DFT results

O3 Sn1 Zn1 (C2/m) by PBE → cell volume per atom 13 A^3/atom
MnFeNi6 (P4/mmm) by MEAM (force field) → cell volume per atom 11 A^3/atom
Ga1 In3 N6 Y2 (Cm) by HSE03 → theoretical band gap 1.6 eV
TaCrN2 (P-6m2), at 6 GPa by PBEsol → cell volume per atom 9 A^3/atom
BaPbSn2O6 (P4/mmm) by PBE (remark: doubtful) → harmonic mean of the directional hole effective masses 1.514 m_e
Fe4GeSi3 (R3) by PBEsol → formation enthalpy -0.5 eV atom⁻¹
Cd4 Co1 O5 (C2/m) by PBE+U → magnetization M 0.0 μB/atom
In1 N1 by PBE0 → theoretical band gap 1.4 eV; vs experiment: band gap = 0.69 eV (wurtzite, 0 K)